- CaGaGe (P63/mmc), r2SCAN structure: HSE06 + Boltzmann transport with a constant mean free path (remark: not checked against measurements) transverse orbital magnetoresistance Δρ/ρ (averaged over three axes, with field times mean free path at 100 T nm) 1.2 %, transverse orbital magnetoresistance Δρ/ρ (averaged over three axes, with field times mean free path at 1000 T nm) 51 %, longitudinal orbital magnetoresistance Δρ/ρ (averaged over three axes, with field times mean free path at 100 T nm) 0.40 %, longitudinal orbital magnetoresistance Δρ/ρ (averaged over three axes, with field times mean free path at 1000 T nm) 11 %
- Al on Zn's site with added H near the interface of amorphous Al2O3 on amorphous InGaZn4O7, 2.3 Å into the amorphous InGaZn4O7 from interface 1: HSE06 hybrid DFT (remark: one site in one model; not checked against measurements) binding energy (positive if bound) relative to interstitial H 6.9 Å into the amorphous InGaZn4O7 (Fermi level at the VBM of amorphous InGaZn4O7) -0.40 eV, binding energy (positive if bound) relative to interstitial H 6.9 Å into the amorphous InGaZn4O7 (Fermi level at mid-gap of amorphous InGaZn4O7) -0.40 eV, binding energy (positive if bound) relative to interstitial H 6.9 Å into the amorphous InGaZn4O7 (Fermi level at the CBM of amorphous InGaZn4O7) -0.40 eV
- Si (No. 227), coherent (111) twin boundary, with 2×10²⁰ free electrons per cm³: LDA on r²SCAN geometries (remark: not checked against measurements) fault energy 10.0 mJ/m²
- reaction TaF3⁺(g) → TaF2⁺(g) + F(g): ωB97M-V//ωB97X-D3(BJ) (remark: not checked against measurements) dissociation energy at 0 K 6.41 eV
- cristobalite-like GeSe2 (I-42d), interstitial H: DD-RSH-CAM (remark: not checked against measurements) highest stable charge 1 e, lowest stable charge -1 e
- amorphous InGaZnO4 (cooled at 3 K/ps), O atom (neighbours Ga at 1.87 Å (which has 4 O), Zn at 1.93 Å (4 O), Zn at 2.06 Å (4 O), Zn at 2.20 Å (4 O); 2.64 Å from the defect) at an O vacancy (charge +1; the missing O was bonded to 1 In, 1 Ga and 2 Zn; nearest metals Zn at 1.9 Å, Ga at 2.0 Å, In at 2.5 Å, Zn at 2.9 Å and Ga at 3.7 Å): LAK on r²SCAN geometries (remark: not checked against measurements; a learned potential made the glass; this form is never the stable one in HSE06) isotropic ¹⁷O hyperfine coupling -62.1 MHz, principal ¹⁷O hyperfine value (smallest in size) -51.6 MHz, principal ¹⁷O hyperfine value (middle in size) -52.0 MHz, principal ¹⁷O hyperfine value (largest in size) -82.5 MHz
- W(110) surface, no adsorbates or surface termination groups, reaction C5H5* + H* → CpH (ligand's removal by adsorbed hydrogen; following CpH → C5H5* + H*), 1.13 nm² cell: r²SCAN+rVV10 (remark: not checked against measurements) reaction energy (to the separated products) 3.69 eV, reaction energy (to the adsorbed products, before desorption) 0.80 eV, desorption energy of the gaseous product 2.89 eV
- carbon–xenon neutral-atom pair in isolation, lowest electronic state found, spin-unrestricted: scalar-relativistic r²SCAN expectation value of S² (1 Å apart) 2.01, expectation value of S² (1.1 Å apart) 2.01, expectation value of S² (1.2 Å apart) 2.01, expectation value of S² (1.3 Å apart) 2.02, expectation value of S² (1.4 Å apart) 2.02, expectation value of S² (1.5 Å apart) 2.02
- gold–bismuth neutral-atom pair in isolation, lowest electronic state found, relative to the separate atoms: scalar-relativistic LDA (remark: not checked against measurements; lacks spin-orbit coupling, which matters here) interaction energy (1.2 Å apart) 168.1 eV, interaction energy (1.3 Å apart) 109.0 eV, interaction energy (1.4 Å apart) 69.59 eV, interaction energy (1.5 Å apart) 43.70 eV, interaction energy (1.6 Å apart) 26.82 eV, interaction energy (1.8 Å apart) 8.613 eV
- Ga-Zn-O in the amorphous phase (Ga:Zn at. ratio 5:1), Ga atom (bonded to 4 O; to 5 O without the defect; 2.20 Å from the defect) at an O vacancy (charge +2; the missing O was bonded to 4 Ga; nearest metals Ga at 1.9 Å, Ga at 2.1 Å, Ga at 2.2 Å, Ga at 2.4 Å and Ga at 3.6 Å): HSE06 on r²SCAN geometries (remark: such values missed their lab check; a learned potential made the glass) quadrupole coupling C_Q of ⁷¹Ga 24.3 MHz
- multilayer MoSe2 with 6 layers in AbA–BcB–AbA–BcB–AbA–BcB registry, sites lettered from the bottom, anions in capitals: DFT-LDA (remark: not checked against measurements) valence band maximum relative to the vacuum above -5.202 eV, conduction band minimum relative to the vacuum above -4.402 eV
- Se on S's site in free-standing monolayer 1T-HfS2: rev-vdW-DF2 (remark: not checked against measurements) formation energy when neutral (from solid Se and α-S) 0.45 eV